Calculations on gaseous HfMeF⁻ (doublet, anion of: fluoro(methyl)hafnium) with ωB97X-D3(BJ) yield a Hf–C separation of 2.250 Å, a Hf–F separation of 1.958 Å and a C–Hf–F angle of 134 °.
With ωB97X-D3(BJ), we obtain for the transition state of the gas-phase reaction Hf(CH3)2Cp2 + B(OH)(OSiH3)2 → Hf(OB(OSiH3)2)(CH3)2Cp + CpH (singlet path; second reactant: a molecular model of boron's hydroxyl; surface modeled: silica) a length of the breaking Hf–C bond of 2.62 Å, a breaking-bond Hf-C MBO of 0.68, a length of the breaking H–O bond of 1.25 Å, a breaking-bond H-O MBO of 0.32, a Hf-O distance (forming bond) of 2.15 Å and a Mayer's bond order for the nascent hafnium-oxygen bond of 0.47.
With ωB97X-D3(BJ), we obtain for gaseous HfMeF3⁺ (doublet, cation of: trifluoro(methyl)hafnium) a Hf–C separation of 2.505 Å, a Hf–F interatomic distance (central atom to ligand) of 1.864 Å, a smallest C–Hf–F valence angle of 105 °, a largest angle subtended at Hf by C and F of 106 °, a smallest F–Hf–F bond angle of 113 ° and a largest F–Hf–F bond angle of 114 °.
Calculations on the reactant complex of the gas-phase reaction HfCp2Cl2 + Si(OH)(CH3)(OSiH3)2 → Hf(OSi(CH3)(OSiH3)2)CpCl2 + CpH (singlet; second reactant: a molecular model of a silanol beside a methyl; surface modeled: a low-k organosilicate) with ωB97X-D3(BJ) yield a Hf–C distance (bond broken in the reaction) of 2.47 Å, a Hf-C MBO (bond broken on reaction) of 1.87, a H–O distance (bond broken in the reaction) of 0.97 Å, a H-O MBO (bond broken on reaction) of 0.87, a Hf-O internuclear distance for the bond formed in going from reactants to products of 3.93 Å and a MBO(Hf–O) for the bond formed during the reaction of 0.05.
Calculations on the gas-phase reaction HfCpCl3 + cyclo[CH2SiH2CH2SiH2] → Hf(CH2SiH2CH2SiH2(cyclo[CHCHCHCHCH]))Cl3 (second reactant: a molecular model of a carbosilane ring of two Si; surface modeled: a low-k organosilicate) with ωB97X-D3(BJ) yield a reacting Hf-C bond length in reactant 1 of 2.47 Å, a BO_Mayer(Hf–C) of the reacting bond in reactant 1 of 1.82, a Hirshfeld partial charge on the Hf atom of the first reactant of 0.56 e, a bond distance d(Si–C) (reactant 2, reacting bond) of 1.89 Å, a Si-C Mayer BO (reacting bond, reactant 2) of 1.03 and a partial atomic charge (Hirshfeld) on the reacting silicon of the second reactant of 0.34 e.
Calculations on the transition state of the gas-phase reaction Hf(CH3)2Cp2 + Si(O)(OSiH3)2 → Hf(OSi(OSiH3)2(cyclo[CHCHCHCHCH]))(CH3)2Cp (singlet path; second reactant: a molecular model of a silanone, which is an Si=O; surface modeled: silica) with ωB97X-D3(BJ) yield a length of the breaking Hf–C bond of 2.56 Å, a breaking-bond Hf-C MBO of 1.40, a Hf-O distance (forming bond) of 2.68 Å, a Mayer's bond order for the nascent hafnium-oxygen bond of 0.21, a Si-C distance (forming bond) of 2.78 Å and a Mayer's bond order for the nascent silicon-carbon bond of 0.11.
With ωB97X-D3(BJ), we obtain for the gas-phase reaction HfCpCl3 + Si(OH)(CH3)(OSiH3)2 → Hf(OSi(CH3)(OSiH3)2)Cl3 + CpH (second reactant: a molecular model of a silanol beside a methyl; surface modeled: a low-k organosilicate) a reacting Hf-C bond length in reactant 1 of 2.47 Å, a BO_Mayer(Hf–C) of the reacting bond in reactant 1 of 1.82, a Hirshfeld partial charge on the Hf atom of the first reactant of 0.56 e, a bond distance d(H–O) (reactant 2, reacting bond) of 0.96 Å and a H-O Mayer BO (reacting bond, reactant 2) of 0.93.
With ωB97X-D3(BJ), we obtain for the product complex of the gas-phase reaction Hf(CH3)2Cp2 + SiH(OSiH3)3 → HfH(CH3)2Cp + Si(OSiH3)3(cyclo[CHCHCHCHCH]) (singlet; second reactant: a molecular model of a hydride; surface modeled: silica) a Hf–C distance (bond broken in the reaction) of 4.09 Å, a Hf-C MBO (bond broken on reaction) of 0.00, a Si–H distance (bond broken in the reaction) of 2.48 Å, a Si-H MBO (bond broken on reaction) of 0.09, a Hf-H internuclear distance for the bond formed in going from reactants to products of 1.90 Å and a MBO(Hf–H) for the bond formed during the reaction of 0.64.
Calculations on the gas-phase reaction HfCpCl3 + HOSiH2OSiH2OH → Hf(OSiH2OSiH2OH)Cl3 + CpH (second reactant: a molecular model of a pair of neighbouring silanols; surface modeled: silica) with ωB97X-D3(BJ) yield a reacting Hf-C bond length in reactant 1 of 2.47 Å, a BO_Mayer(Hf–C) of the reacting bond in reactant 1 of 1.82, a Hirshfeld partial charge on the Hf atom of the first reactant of 0.56 e, a H-O distance (shorter reacting bond in the second reactant) of 0.96 Å, a H-O Mayer bond order (shorter reacting bond in the second reactant) of 0.94 and a H-O distance (longer reacting bond in the second reactant) of 0.97 Å.
With ωB97X-D3(BJ), we obtain for the gas-phase reaction HfCpCl3 + SiH3OH → Hf(OSiH3)Cl3 + CpH (second reactant: a molecular model of a lone silanol, in its smallest model; surface modeled: silica) a reacting Hf-C bond length in reactant 1 of 2.47 Å, a BO_Mayer(Hf–C) of the reacting bond in reactant 1 of 1.82, a Hirshfeld partial charge on the Hf atom of the first reactant of 0.56 e, a bond distance d(H–O) (reactant 2, reacting bond) of 0.96 Å and a H-O Mayer BO (reacting bond, reactant 2) of 0.94.
With ωB97X-D3(BJ), we obtain for the gas-phase reaction Hf(CH3)2Cp2 + Si(OH)(OSiH3)3 → Hf(OSi(OSiH3)3)(CH3)2Cp + CpH (second reactant: a molecular model of a lone silanol; surface modeled: silica) a reacting Hf-C bond length in reactant 1 of 2.50 Å, a BO_Mayer(Hf–C) of the reacting bond in reactant 1 of 1.67, a Hirshfeld partial charge on the Hf atom of the first reactant of 0.53 e, a bond distance d(H–O) (reactant 2, reacting bond) of 0.96 Å and a H-O Mayer BO (reacting bond, reactant 2) of 0.93.
With ωB97X-D3(BJ), we obtain for gaseous HfMe⁺ (singlet, cation of: methylhafnium) a Hf–C separation of 2.086 Å.
With ωB97X-D3(BJ), we obtain for the gas-phase reaction Hf(N(CH3)2)3Cp + SiH3NHSiH3 → Hf(N(SiH3)2)(N(CH3)2)3 + CpH (second reactant: a molecular model of an imide bridge; surface modeled: silicon nitride) a reacting Hf-C bond length in reactant 1 of 2.51 Å, a BO_Mayer(Hf–C) of the reacting bond in reactant 1 of 1.60, a Hirshfeld partial charge on the Hf atom of the first reactant of 0.63 e, a bond distance d(H–N) (reactant 2, reacting bond) of 1.01 Å and a H-N Mayer BO (reacting bond, reactant 2) of 0.91.
With PBE0-D3(BJ), we obtain for gaseous HfMe3 a R(Hf-C), central atom-ligand of 2.186 Å, an intrinsic atomic orbital charge on the central Hf of 1.19 e and an atoms-in-molecules (AIM) charge of the central Hf atom of 1.77 e.
With PBE0-D3(BJ), we obtain for gaseous Hf(tBu)4 a R(Hf-C), central atom-ligand of 2.237 Å, an intrinsic atomic orbital charge on the central Hf of 1.42 e and an atoms-in-molecules (AIM) charge of the central Hf atom of 2.21 e.
Calculations on the product complex of the gas-phase reaction Hf(CH3)2Cp2 + Si(OH)(OSiH3)3 → Hf(CH3)Cp2(OH) + Si(CH3)(OSiH3)3 (singlet; second reactant: a molecular model of a lone silanol; surface modeled: silica) with ωB97X-D3(BJ) yield a Hf–C distance (bond broken in the reaction) of 4.29 Å, a Hf-C MBO (bond broken on reaction) of 0.00, a Si–O distance (bond broken in the reaction) of 3.21 Å, a Si-O MBO (bond broken on reaction) of 0.05, a Hf-O internuclear distance for the bond formed in going from reactants to products of 1.99 Å and a MBO(Hf–O) for the bond formed during the reaction of 1.03.
Calculations on gaseous HfMe4 with PBE0-D3(BJ) yield a R(Hf-C), central atom-ligand of 2.198 Å, an intrinsic atomic orbital charge on the central Hf of 1.57 e and an atoms-in-molecules (AIM) charge of the central Hf atom of 2.31 e.
With ωB97X-D3(BJ), we obtain for the gas-phase reaction HfCp2Cl2 + Si(OH)2(OSiH3)2 → Hf(OSi(OH)(OSiH3)2)CpCl2 + CpH (second reactant: a molecular model of a geminal silanol; surface modeled: silica) a reacting Hf-C bond length in reactant 1 of 2.48 Å, a BO_Mayer(Hf–C) of the reacting bond in reactant 1 of 1.80, a Hirshfeld partial charge on the Hf atom of the first reactant of 0.51 e, a bond distance d(H–O) (reactant 2, reacting bond) of 0.96 Å and a H-O Mayer BO (reacting bond, reactant 2) of 0.93.
With ωB97X-D3(BJ), we obtain for the product complex of the gas-phase reaction Hf(CH3)2Cp2 + Si(NH2)4 → Hf(NHSi(NH2)3)(CH3)2Cp + CpH (singlet; second reactant: a molecular model of an amino group; surface modeled: silicon nitride) a Hf–C distance (bond broken in the reaction) of 4.26 Å, a Hf-C MBO (bond broken on reaction) of 0.00, a H–N distance (bond broken in the reaction) of 2.95 Å, a H-N MBO (bond broken on reaction) of 0.00, a Hf-N internuclear distance for the bond formed in going from reactants to products of 2.09 Å and a MBO(Hf–N) for the bond formed during the reaction of 0.94.
Calculations on gaseous HfMe2 (name: dimethylhafnium) with ωB97X-D3(BJ) yield a Hf–C interatomic distance (central atom to ligand) of 2.171 Å and a bond angle ∠(C–Hf–C) of 127 °.
Calculations on gaseous Hf(iPr)(OMe)3⁺ (doublet, cation of: isopropyltrimethoxohafnium) with ωB97X-D3(BJ) yield a Hf–C interatomic distance (central atom to ligand) of 2.454 Å, a Hf–O interatomic distance (central atom to ligand) of 1.889 Å, a smallest C–Hf–O valence angle of 105 °, a largest angle subtended at Hf by C and O of 109 °, a smallest O–Hf–O bond angle of 112 ° and a largest O–Hf–O bond angle of 113 °.
Calculations on gaseous HfMeF2⁺ (singlet, cation of: difluoro(methyl)hafnium) with ωB97X-D3(BJ) yield a Hf–C separation of 2.135 Å, a Hf–F interatomic distance (central atom to ligand) of 1.849 Å, a C–Hf–F angle of 104 ° and a bond angle ∠(F–Hf–F) of 110 °.
With ωB97X-D3(BJ), we obtain for the gas-phase reaction Hf(CH3)2Cp2 + Si(O)(OSiH3)2 → Hf(OSi(OSiH3)2(cyclo[CHCHCHCHCH]))(CH3)2Cp (second reactant: a molecular model of a silanone, which is an Si=O; surface modeled: silica) a distance in the product between the formerly bonded Hf and C atoms of 3.88 Å, a Hf-C Mayer BO (cleaved bond, product) of 0.03, a r(Hf–O) for the bond formed in the product of 1.96 Å, a MBO of the newly formed Hf–O bond in the product of 0.90, a r(Si–C) for the bond formed in the product of 1.88 Å and a MBO of the newly formed Si–C bond in the product of 0.97.
Calculations on gaseous Hf(CF3)(NMe2)3 with PBE0-D3(BJ) yield a R(Hf-C), central atom-ligand of 2.320 Å, a R(Hf-N), central atom-ligand of 2.008 Å, an intrinsic atomic orbital charge on the central Hf of 1.30 e and an atoms-in-molecules (AIM) charge of the central Hf atom of 2.38 e.